Calculated properties

At the LDA level, NbPd2Al (space group P4/mmm, tetragonal) (under an applied pressure of 8 GPa) shows a density of states N(E) averaged over approximately E_F ± 0.2 eV of 0.551 states/eV per atom and a Fermi velocity averaged over the Fermi surface of 4.910 10⁵ m/s.